Calculated properties

PBEsol gives (Ca, Si) co-doped layered hexagonal GaN with 16.7% Ca and 16.7% Si on the cation sites, layers held flat (in-plane cell vectors of the wurtzite phase's (0001) plane scaled by 0% biaxial strain, one special quasi-random Ga₃₂Ca₈Si₈N₄₈ cell) (remark: not checked against measurements) a cell length a of 3.238 Å and a lattice parameter c of 5.126 Å.
r2SCAN predicts that cubic rocksalt (B1) ZnO with sodium and indium substituting 8.33% and 8.33% of the cations, respectively (zero stress, one Zn₄₀Na₄In₄O₄₈ special quasirandom structure (SQS)) (remark: not checked against measurements) has a cell length a of 4.322 Å.
r2SCAN predicts that zinc blende Al0.67Sc0.33N with C on 4.17% of the anion sites and O on 4.17% of the anion sites (zero stress, one Al₃₂Sc₁₆C₂N₄₄O₂ special quasirandom structure (SQS)) (remark: not checked against measurements) has a cell length a of 4.544 Å.
PBEsol gives cubic rocksalt (B1) Al₀.₆₇Sc₀.₃₃N with calcium and titanium substituting 2.08% and 2.08% of the cations, respectively (zero stress, one Al₃₀Sc₁₆TiCaN₄₈ special quasirandom structure (SQS)) (remark: not checked against measurements) a cell length a of 4.233 Å.
r²SCAN+rVV10 gives ZnO in the layered hexagonal phase constrained to stay flat, with S replacing 4.17% of the anions (Zn₄₈O₄₆S₂ supercell, cell shape and volume relaxed to zero stress) (remark: not checked against measurements) a cell length a of 3.427 Å and a lattice parameter c of 4.523 Å.
LDA gives Lu/Ta co-substituted anatase TiO₂ with 1 Lu and 1 Ta on the Ti sublattice per 16 f.u. (lowest-energy configuration found, zero stress, space group Pm, axes of the ideal anatase cell with a ≤ b) (remark: not checked against measurements) an a-axis length of 3.763 Å, a lattice parameter b of 3.773 Å, a c of 9.612 Å and a formula unit volume Vfu of 34.12 Å³.
LDA gives sphalerite-type AlN with Li and Hf occupying 2.08% and 4.17% of the cation sublattice, respectively (zero stress, one Al₄₅Hf₂LiN₄₈ special quasirandom structure (SQS)) (remark: not checked against measurements) a cell length a of 4.369 Å.
PBEsol gives (Mg, V) co-doped layered hexagonal AlN with 8.33% Mg and 4.17% V on the cation sites, layers held flat (zero stress, one Al₄₂Mg₄V₂N₄₈ special quasirandom structure (SQS)) (remark: not checked against measurements) a cell length a of 3.322 Å and a lattice parameter c of 4.164 Å.